First-principles data

Al1 In1 Sc4 Se2 in P2/m by LDA → near-Fermi-level density of states (DOS, window half-width ≈ 0.4 eV) 0.483 states/eV per atom
Ga1 Ni1 O6 Si1 Sn1 in R3 by r2SCAN+rVV10 (remark: doubtful: it includes the strain energy of another functional's geometry) → mixing enthalpy with respect to R3 NiGaSi2O6 and R3 NiGaSn2O6 37.13 meV atom⁻¹
Mg1 O6 Rh1 Sr2 in I4/m by r2SCAN (remark: not the ground state) → net magnetic moment μ 0.30 μB/atom
Au3 Ga1 In1 Sb1, (100) film, ≈8-Å-thick layer with the outermost In substituted by Al, indices in the ordered crystal's lattice basis by SG4 → near-Fermi-level density of states (DOS, window half-width ≈ 0.2 eV) 0.366 states/eV per atom
Rh3 V2 in Immm by r2SCAN+SOC → near-Fermi-level density of states (DOS, window half-width ≈ 0.2 eV) 0.966 states/eV per atom
Ga1 In1 N3 Sc1 in Cc, neutral V_{In} defect, 36 atoms/cell by OFR2 → total magnetic moment per cell 3 μB, maximum site-projected spin moment 0.566 μB
BaPdCl4 in Pbcn, (010) surface, 6.2 Å film by HSE06 → specific surface energy 0.17 J/m^2
Cr1 Mo1 Ta4 in P4/mmm by PET-OMat-S (machine-learned potential) → bulk elastic modulus 206 GPa